Computed values

slab model of the orthorhombic Pca21 HfO$_{2}$ (101) surface (free-standing, 8 cation layers), c as the polar axis, biaxial strain of +1.5%, no adsorbates
functional: one-shot HSE06 on r2SCAN+rVV10 orbitals and geometries
remark: not checked against measurements; includes the effect of the field from its faces' net charge; it may have no barrier to the lower form; only metastable
surface excess energy per unit area, averaged over both sides and referenced to the equally strained crystal: 1.842 J/m²
E − E$_{bulk}$(monoclinic P21/c, unstrained): 626.4 meV per cation

a-InGaO (In:Ga = 1:5), O atom (bonded to 1 In and 2 Ga; 2.95 Å from the defect) (the lower in coupling of 2 such) at an O vacancy holding two H (charge 0; as two H on metals; the missing O was bonded to 3 Ga; nearest metals Ga at 2.0 Å, Ga at 2.0 Å, Ga at 2.5 Å, Ga at 3.2 Å and Ga at 3.6 Å)
functional: r2SCAN
remark: such values missed their lab check; a learned potential made the glass; the sign means little, as η is near 1
¹⁷O quadrupolar coupling constant C_Q: 4.27 MHz
EFG tensor asymmetry: 0.95

reaction Co(tmeda)Cl2* + H* → Co(tmeda)Cl* + HCl* on Co/Si-terminated CoSi(100), tmeda: tetramethylethylenediamine
functional: optB88-vdW//rev-vdW-DF2
remark: the same calculation in rev-vdW-DF2 missed its lab check; the barrier may be far too high, as the path may not begin at the reactant's lowest pose; probably too high; only an estimate, as no saddle converged
E$_{TS}$ − E$_{IS}$, with the reactants adsorbed separately as the initial state: 1.53 eV

Si2 Ti1 (#70), Pt$_{\mathrm{Si}}$
functional: r2SCAN
net Bader charge of platinum: -1.43 e
Pt magnetic moment: 0.0 Bohr magnetons
trace of the relaxation volume tensor: 5.9 Å³
d$_{min}$(Pt-Si): 2.53 Å
d$_{min}$(Pt-Ti): 2.64 Å

otherwise H-covered Si(110), band of the Si-H stretch of SiH bonded to three Si (2 modes per cell) at the reacting site after the step SbH3(g) → SbH2* + H* (at two bonded surface atoms (bare Si and bare Si)), 1.3 nm² cell
functional: r2SCAN+rVV10
remark: the product may have lower forms
lowest harmonic frequency in the band: 2140 cm⁻¹
highest harmonic frequency in the band: 2148 cm⁻¹

the gas-phase dissociative electron attachment e⁻ + Fe(CO)4(OH2) → Fe(CO)4⁻ + H2O
functional: PBE0-D3(BJ)//ωB97X-D3(BJ)
remark: not checked against measurements; the double hybrid and the other functionals disagree
thermodynamic threshold energy at 0 K: -1.90 eV

bromellite (BeO), Sb$_{\mathrm{Be}}$, charge state +1
functional: PBEsol
smallest eigenvalue of the on-site force-constant matrix of Sb: 23.2 eV/Å²
Sb self-force constant in the principal direction of intermediate stiffness: 23.4 eV/Å²
on-site force constant of Sb along the stiffest direction: 23.4 eV/Å²

amorphous mixed oxide of indium, gallium and zinc in the atomic proportions 10:1:1, O atom (bonded to 3 In; 3.54 Å from the defect) at interstitial H (charge -1; as a hydroxyl; nearest metals In at 2.6 Å, In at 2.6 Å, In at 2.8 Å, In at 2.9 Å and In at 3.0 Å)
functional: r2SCAN
remark: not checked against measurements; a learned potential made the glass; it may ionize in a larger cell; metals trap two of the electrons, and in HSE06 such forms are almost never as stable as charge +1; includes a lasting rearrangement of the glass; without the cell's charged background, about 0.2 eV higher per unit of positive charge; with the core hole its sign may differ
O 1s binding energy shift in the initial-state approximation, relative to the O mean in the pristine film: 0.00 eV
initial-state O 1s core-level binding energy shift relative to the same atom in the defect-free structure: -0.09 eV

initially bare anatase TiO2(101), after adsorbing 7.8 HBr per nm², 1.16 nm² cell
functional: r2SCAN+rVV10
remark: a rebuilt layer, which a real surface needn't reach
modification-induced vacuum level shift, measured against the potential deep inside the slab: 1.02 eV

amorphous Al$_{2}$O$_{3}$ with 7.2 OH/nm², reaction O-H* + Ru(PhEt)(Et-chd) → O-Ru(PhEt)(Et-chd·H)* (Ru(PhEt)(Et-chd) = (1-ethyl-1,4-cyclohexadiene)(ethylbenzene)ruthenium), 1.11 nm² periodic slab model
functional: optB88-vdW//r2SCAN+rVV10
remark: not checked against measurements; one patch of a glass that a learned potential made; the slab has a lower form
energy of the adsorbed products relative to the separated reactants: -0.58 eV

cubic GaAs, C$_{\mathrm{As}}$-H$_{\mathrm{i}}$ complex, charge 0, atom: Ga with 1 C at 2.04 Å and 3 As at 2.47 to 2.52 Å, 2.0 Å from the defect
functional: r2SCAN
net Bader charge on Ga in the ground state: 0.83 e
shift in the QTAIM atomic charge of Ga from its value in the defect-free crystal: 0.16 e

the gas-phase dissociative ionization e⁻ + Mo(C6H6)(CO)2 → Mo(C6H6)(CO)⁺ + CO + 2 e⁻
functional: PBE0-D3(BJ)//ωB97X-D3(BJ)
remark: not checked against measurements
thermodynamic threshold energy at 0 K: 8.62 eV

Si-rich a-SiN:H with 13 at.% H (Si$_{52}$N$_{56}$H$_{16}$ model), reaction Si-Si + H2O → Si-OH + H-Si of one molecule with one Si-Si bond, selected typical bond: 2.34 Å, target Si coordination: 3 N and 1 Si, leaving Si coordination: 2 N and 2 Si, angles to the bond at the leaving atom: 98°, 118°, 121°
functional: r2SCAN+rVV10
remark: the glass is a bond-switching model
zero-point vibrational energy correction for the pre-reactive complex with respect to the separated molecule and glass: 0.12 eV
zero-point energy correction to the reaction energy (relative to the free gas and the empty glass): 0.08 eV

cyclo[CH(O)CHCHCHCH]* + * → cyclo[CCH(O)CHCHCH]* + H* over Ru(10-15)
functional: rev-vdW-DF2
r(C···H) of the scissile bond in the transition structure: 1.55 Å
abs(ν$_{imag}$) at the TS, rigid slab: 933 cm⁻¹
net atomic Bader charges summed over the adsorbate in the transition state: -1.08 e
zero-point energy contribution to the forward activation barrier: -0.19 eV

F_O in amorphous Ga-Zn oxide (Ga:Zn = 1:1), O site originally coordinated by two Ga (1.83, 1.88 Å) and one Zn (1.99 Å), Fermi level at the CBM, referenced to ½F$_{2}$ and ½O$_{2}$
functional: DD-PBE0
remark: a learned potential made the glass; not checked against measurements; one site in one model
E$_{form}$, charge state +1: 0.83 eV

α-cristobalite SiO$_{2}$(101) with 4.9 Q³ silanols/nm², C atom (in C2H5Al; bonded to 2 H and Al) of the adsorbed product of the step O-AlMe2* + H → O-AlMe(CH2)* + H2 (earlier: AlMe3 monomer binds at O-H and loses Me as CH4), θ = 0.61 nm⁻²
functional: PBEsol ΔSCF on r2SCAN+rVV10 geometries
remark: not checked against measurements; the product may have lower forms; less sure, as electrons probably drifted into a level that the hole pulls down; about the mean of a spin-split line
C 1s binding energy shift relative to C bonded to 3 H and Al in gas-phase trimethylaluminum: 0.48 eV

loss of H⁻ from SiH$_{3}$(OAc) on gas-phase electron attachment to leave neutral SiH$_{2}$(OAc)
functional: ωB97M-V//ωB97X-D3(BJ)
remark: not checked against measurements
thermodynamic threshold energy at 0 K: 3.23 eV

an O vacancy with added N near the interface of amorphous Al2O3 on amorphous InGaZn4O7, 6.4 Å into the amorphous InGaZn4O7 from interface 1
functional: HISS
remark: one site in one model; a metastable level in HSE06; the glass itself may hold the carrier; includes a wider rearrangement of the stack; the same calculation in HSE06 missed its lab check
(+1/0) charge transition level above the a-InGaZn$_{4}$O$_{7}$ VBM: 2.54 eV

cleavage of the Rh(CO)–PH$_{3}$ bond in gas-phase Rh(CO)(PH$_{3}$)
functional: PBE0-D3(BJ)//ωB97X-D3(BJ)
remark: not checked against measurements
bond strength (BDE, 0 K): 1.46 eV

first intermediate in silicon nitride wet etching, modeled as aqueous Si-N hydrolysis of the Si(OH)$_{3}$-NH$_{2}$ cluster with assistance from H$_{3}$PO$_{4}$, 3 further explicit waters, etchant at 1 mol/L, associative path; at this point: adduct
functional: B3LYP-D4/C-PCM
Si-N bond distance (bond to the leaving group): 1.927 Å

gaseous TaEt, name: ethyltantalum
functional: ωB97M-V//ωB97X-D3(BJ)
ground-state multiplicity: 3

RhGa3 (Cmcm), r2SCAN structure, axes a < c < b
functional: PBEsol
specific Sharvin conductance, (111) plane: 0.427 ×10¹⁵ S/m²

HCl on O-precovered Mo(110) (10.7 O/nm²), periodic surface cell of 1.12 square nanometres
functional: rev-vdW-DF2
remark: an adsorbed state may be short-lived; the layer has a lower arrangement that the search missed
Cl–H bond length in the adsorbate: 1.31 Å

Al3 Zr4 (#191), Zr$_{\mathrm{i}}$
functional: RPBE + transition-state theory with r2SCAN vibrations
remark: the same calculation in r2SCAN missed its lab check on diffusion in compounds; its lowest form is Zr on Al's site plus Al interstitial; a lower path may exist
log₁₀(D$_{d}$ / cm² s⁻¹) of the defect itself at 300 °C, perpendicular to the c axis: -8.0

Ir(111) with Zn on 1/4 of the lattice sites of the first layer
functional: RPBE
remark: the added element's arrangement is assumed
work function: 5.04 eV

B-substituted Pbca Hf$_{0.5}$Zr$_{0.5}$O$_{2}$ (antipolar orthorhombic), B/(all cations) = 12.5%, compensating O vacancy site fraction = 3.12%, fully relaxed, single Hf$_{14}$Zr$_{14}$B$_{4}$O$_{62}$ SQS
functional: HSE06 on r2SCAN+rVV10 geometries
remark: not checked against measurements
energy relative to the polar orthorhombic Pca2_1 phase: -5.0 meV per formula unit

monoclinic HfO2(010) between TiN(001) electrodes, Ti atom (bonded to 6 N at 1.90 to 2.33 Å; bonded to the added N; in the electrode's outer plane) at N on O's site (2.1 Å into the monoclinic HfO2(010) from the electrode's outer plane) in a stack
functional: r2SCAN ΔSCF
remark: atoms' shifts narrowly missed their lab check; one small model of the interface; the stack has a lower, rebuilt form; includes a wider rearrangement of the stack; atoms move off their sites
Ti 2p BE shift vs. the same atom without the defect: 0.43 eV

clean Ge(001)-2×1, reaction SiH3Cl(g) → SiH2Cl* + H* (dissociative adsorption) at neighbouring atoms of two dimers in one row (bare Ge and bare Ge), 2.56 nm² cell
functional: r2SCAN+rVV10
remark: this method missed its lab check on barriers
energy barrier measured from the adsorbed state: 0.48 eV
E$_{TS}$ relative to separated reactants: 0.09 eV
activation energy of the reverse reaction: 1.47 eV
overall activation energy, largest rise from any state to a later one: 0.48 eV

the reaction Rh(MeCp)(chd)* + O* → Rh(cyclo[C(CH2)CHCHCHCH])(chd)* + OH* on Rh(211), chd: 1,3-cyclohexadiene
functional: harmonic transition-state theory on rev-vdW-DF2
remark: this method missed its lab check on barriers; a bond is so stretched that an adsorbate may be little more than its pieces
log10 of the reverse rate coefficient in s⁻¹ per surface site at 300 °C, for unit coverages of the reacting species: -9.1

Y-doped tetragonal (P42/nmc) Hf$_{0.5}$Zr$_{0.5}$O$_{2}$ with Y on 6.25% of cation sites and compensating vacancies on 1.56% of O sites, in-plane cell vectors of the polar phase's (001) plane scaled by -3% biaxial strain, own orientation of lowest energy, one special quasi-random Hf$_{15}$Zr$_{15}$Y$_{2}$O$_{63}$ cell
functional: r2SCAN+rVV10
remark: not checked against measurements
min(a$_{pc}$, b$_{pc}$, c$_{pc}$): 4.903 Å
median of the three pseudocubic lattice parameters: 5.104 Å
pseudocubic long-axis length: 5.220 Å

4H-SiC (P63mc), Ru on Si's site, in its lowest form at each charge
functional: HSE06
remark: not checked against measurements
ε(0/-1) − E$_{VBM}$ at ΔV/V = -1.5% (hydrostatic): 2.708 eV
ε(0/-1) − E$_{VBM}$ at ΔV/V = +1.5% (hydrostatic): 2.665 eV
Fermi level above E$_{V}$ at which the stable charge state changes between 0 and -1, with -2% biaxial strain in the (001) plane: 2.554 eV
Fermi level above E$_{V}$ at which the stable charge state changes between 0 and -1, with +2% biaxial strain in the (001) plane: 2.628 eV
(0/-1) charge transition level above the VBM at -1% strain under uniaxial stress along [100], most favorable defect orientation: 2.610 eV
(0/-1) charge transition level above the VBM at +1% strain under uniaxial stress along [100], most favorable defect orientation: 2.658 eV

reduced-density amorphous InGaZnO$_{4}$ (ρ = 5.53 g cm⁻³), In atom (bonded to 5 O; to 4 O without the defect; 3.14 Å from the defect) at interstitial H (charge -1; as a hydroxyl; nearest metals In at 2.5 Å, Ga at 2.5 Å, Ga at 2.6 Å, Zn at 2.6 Å and In at 3.1 Å)
functional: HSE06 on r2SCAN geometries
remark: such values missed their lab check, which had only other elements; a learned potential made the glass; metals trap two of the electrons, and in HSE06 such forms are almost never as stable as charge +1; includes a lasting rearrangement of the glass
C_Q(¹¹⁵In): -198 MHz